Computed values

Task: estimate the PBEsol, with HSE06's band energies result for ordered Cd0.25Zn0.75Te in P-43m (carriers: electrons).
Answer: mobility of electrons along the most favourable axis, calculated with full matrix elements 1200 cm² V⁻¹ s⁻¹, weighted electron mobility μ(m*_DOS/m_e)^(3/2) 48 cm² V⁻¹ s⁻¹, momentum relaxation time τ_m of electrons 86 fs, magnitude of the thermoelectric power α for electron doping of 10¹⁸ cm⁻³ within that model 200 μV K⁻¹, acoustic phonon contribution to electron resistivity (to the nearest 5%) 5 % and conduction-band density-of-states mass from the HSE06 band structure 0.11 m₀